Computed values

The H interstitial neighboring a Hf substitutional on Al in alpha-aluminum oxide was studied in DFT (r2SCAN), where its metastable transition level ε(+2/+1) measured from the VBM equals 4.33 eV and its metastable transition level ε(+1/0) measured from the VBM equals 2.41 eV.

Al on Zr's site next to La on Zr's site in monoclinic ZrO2 [P21/c] was studied in hybrid DFT (HSE06) (remark: the host may rearrange around Al_Zr–La_Zr(0)), where its metastable acceptor ionization energy (0/-1) equals 1.81 eV and its metastable transition level ε(0/-1) measured down from the CBM equals 3.40 eV.

A Sc substitutional on Hf neighboring a F substitutional on O in hafnia (HfO2) [Pca21, no. 29] was studied in hybrid DFT (HSE06), where its metastable acceptor ionization energy (0/-1) equals 5.80 eV, its metastable transition level ε(0/-1) measured down from the CBM equals 0.29 eV, its metastable transition level ε(-1/-2) measured from the VBM equals 5.49 eV and its metastable transition level ε(-1/-2) measured down from the CBM equals 0.59 eV.

Within hybrid DFT (HSE06), the F interstitial neighboring a P substitutional on C in 4H-silicon carbide (remark: P_C–F_i(+2) is lower with its parts further apart) is found to have a metastable transition level ε(+2/+1) measured from the VBM of 0.96 eV and a metastable transition level ε(+2/+1) measured down from the CBM of 2.18 eV.

F on O's site next to N on O's site in rutile GeO2 [P42/mnm] was studied in hybrid DFT (HSE06) (remark: F_O–N_O(+4) may not be converged), where its metastable transition level ε(+5/+4) measured from the VBM equals 0.02 eV, its metastable transition level ε(+5/+4) measured down from the CBM equals 3.72 eV, its metastable transition level ε(+4/+3) measured from the VBM equals 0.52 eV and its metastable transition level ε(+4/+3) measured down from the CBM equals 3.22 eV.

Within hybrid DFT (HSE06), Ga on Al's site next to interstitial H in wurtzite AlN [P63mc] is found to have a metastable transition level ε(+1/0) measured from the VBM of 4.06 eV, a metastable donor ionization energy (+1/0) of 1.54 eV, a metastable acceptor ionization energy (0/-1) of 2.37 eV and a metastable transition level ε(0/-1) measured down from the CBM of 3.23 eV.

Within hybrid DFT (HSE06), a N substitutional on O neighboring Ga on the Zn site in IGZO (InGaZnO4) [P2/m, no. 10] (long-range-ordered alloy) (remark: Ga_Zn–N_O(+4) may not be converged) is found to have a metastable transition level ε(+4/+3) measured from the VBM of 0.77 eV and a metastable transition level ε(+4/+3) measured down from the CBM of 2.21 eV.

Within DFT (r2SCAN), a Te vacancy neighboring a Cl substitutional on Te in zinc telluride (ZnTe) [F-43m, no. 216] is found to have a metastable transition level ε(+3/+2) measured from the VBM of 0.73 eV.